Ge at the Σ13 (431)[-111] symmetric tilt grain boundary in bcc Mo (Mo-site substitution, d = 2.3 Å from the GB plane, GB area per solute 1.01 nm²) was studied in r2SCAN (remark: this method missed its lab check), where its segregation energy from substitutional solution in bulk molybdenum (negative when the solute is bound) equals -0.32 eV. Within r2SCAN, Ti at the coincidence interface of Mo(110) with Ti-terminated TiN(111) (solute on the most open Mo site, one per 0.98 nm², 14:13 cell match, 0.8° rotation, TiN strain 0.2% and -2.7%) (remark: not checked against measurements; an idealized interface, with no sites tried inside the TiN) is found to have a segregation energy from substitutional solution in bulk molybdenum (negative when the solute is bound) of 0.38 eV. Al at the coincidence interface of Mo(110) with Si-terminated 3C-SiC(111) (substituting on the most open Mo site, one solute atom per 0.84 nm², matched at 6:5 surface cells, rotated by 19.5°, SiC strained by 2.3% and 0.2%) was studied in r2SCAN (remark: not checked against measurements; an idealized interface, with no sites tried inside the SiC), where its segregation energy from substitutional solution in bulk molybdenum (negative when the solute is bound) equals 0.47 eV.